First-principles data

Within r2SCAN+rVV10, an O atom (in O4Ru; bonded to Ru, and to N of the surface) of reacted RuO4 (split into O3Ru (on Ga and N) and O (on Ga)) on bare GaN(10-10) (coverage 1.01 per nm²) (remark: other products may be lower) is found to have an interatomic distance between bonded O and Ru atoms of 1.89 angstrom, a length of the O-N bond to the substrate of 1.45 angstrom and a perpendicular height above the outermost heavy atom of the adsorbate-free substrate of 1.1 angstrom.